LDA run on indium monoiodide(001) surface (Cmcm, #63), 11.7 Å film finished: calculated band gap = 1.75 eV
PBEsol run on NiAs-type NiBi (P63/mmc), (10-10) surface, 3.6 Å film finished: calculated band gap = 0.00 eV; vs observed: bulk NiBi (B8_1, P63/mmc): band gap 0 eV (a metal, no gap)
RPBE run on CdZn2O3 (Cm, #8) finished: calculated band gap = 0.50 eV
SCAN run on ZnZr2NiIn (Cmmm, #65) finished: calculated band gap = 0.00 eV
LDA run on InGaAsSb (Pmm2), (100) surface, 6.6 Å film (remark: doubtful: the gap is so narrow that the bands may be crossed or inverted) finished: calculated band gap = 0.11 eV
rSCAN run on Ga3AsSb2(100) surface (I-4m2, #119), 4.2 Å film finished: calculated band gap = 0.97 eV
PBEsol run on TaNb5S4O4 (Pm, #6) finished: calculated band gap = 0.00 eV
PBE0@PBE run on BaSeS3 (P2_1/m, #11) finished: calculated band gap = 2.54 eV
PBEsol+U run on NaCrSe2(11-20) surface (R-3m, #166), 7.4 Å film finished: calculated band gap = 0.20 eV
HSE06@PBE run on tetragonal γ-lithium metaaluminate(001) surface, 4.7 Å film finished: calculated band gap = 5.11 eV
PBE+D3(BJ) run on W3S5Se (Cm, #8), 2D slab, 2 layers finished: calculated band gap = 1.33 eV
PBE run on schiavinatoite (BNbO4) finished: calculated band gap = 2.89 eV